According to PBEsol on rescaled r²SCAN geometries, decohesion at a (0001) layer of titanium atoms substituting for ruthenium in Ru [P6_3/mmc] (Ti areal density 3.95 nm⁻², i.e. 1 per 4 in-plane primitive cells, uncharged cell, interlayer spacing 2.13 Å at the cut) (remark: not checked against measurements) has a change in the rigid work of separation per Ti atom (from the pure crystal's) of -0.26 eV, a peak traction (in rigid separation, estimated at r2SCAN's peak opening) of 40.0 GPa and a relative change in the peak traction (from the pure crystal's, estimated at r2SCAN's peak opening) of -5.1 %.
At the PBEsol on rescaled r²SCAN geometries level, decohesion at a (111) layer of titanium atoms substituting for aluminum in Al [Fm-3m] (Ti areal density 3.63 nm⁻², i.e. 1 per 4 in-plane primitive cells, uncharged cell, interlayer spacing 2.30 Å at the cut) (remark: not checked against measurements; may be of another magnetic state) shows a change in the rigid work of separation per Ti atom (from the pure crystal's) of 0.54 eV, a peak traction (in rigid separation, estimated at r2SCAN's peak opening) of 14.4 GPa and a relative change in the peak traction (from the pure crystal's, estimated at r2SCAN's peak opening) of 18.7 %.